Computed values

amorphous InGaZnO4, O atom (bonded to 2 In and 1 Ga; 2.78 Å from the defect) at interstitial H (charge -1; as H on metal; nearest metals Ga at 1.6 Å, In at 2.1 Å, In at 2.7 Å, Zn at 3.3 Å and In at 3.4 Å); LAK on r2SCAN geometries (remark: such values missed their lab check; a learned potential made the glass; usually not the lowest form at this charge); ¹⁷O quadrupole coupling C_Q (eQV_zz/h): 4.07 MHz